Computed values

With r2SCAN+rVV10//rev-vdW-DF2, we obtain for Co(acac)2 adsorbed on Si-terminated CoSi2(111) precovered with 2.7 acac per nm² (1.49 nm² cell, acac: acetylacetonate) (remark: the same calculation in rev-vdW-DF2 missed its lab check on clean surfaces; an adsorbed state may be short-lived; the search may have missed a lower arrangement of the layer; may be bound too weakly, as this method favours another spin; it binds differently on the clean surface) an E_ads − E_ads(clean surface), positive if weaker of 1.49 eV.
Calculations on NH2NH adsorbed on the Rh(211) surface with 1.7 preadsorbed acetylacetonate ligands per nm² (1.78 nm² cell, acac: acetylacetonate) with r2SCAN+rVV10//rev-vdW-DF2 (remark: the same calculation in rev-vdW-DF2 missed its lab check on clean surfaces; the clean surface was searched harder than the layer; the slab's lower magnetic state isn't used; the clean surface's cell may differ in width) yield an E_ads − E_ads(clean surface), positive if weaker of 0.18 eV.
Calculations on CH2OH adsorbed on Mo(110) precovered with 1.1 PhMe per nm² (1.75 nm² cell) with RPBE//rev-vdW-DF2 (remark: the same calculation in rev-vdW-DF2 missed its lab check on clean surfaces; the clean surface's cell may differ in width) yield an E_ads − E_ads(clean surface), positive if weaker of 0.32 eV.
Calculations on CH3C(CH2)NC adsorbed on the Si-precovered (13.0 nm⁻²), Ni/Si-terminated (111) surface of NiSi (1.16 nm² surface supercell) with r2SCAN+rVV10//rev-vdW-DF2 (remark: the same calculation in rev-vdW-DF2 missed its lab check on clean surfaces; the surface itself rearranges; the clean surface was searched harder than the layer) yield an E_ads − E_ads(clean surface), positive if weaker of 1.07 eV.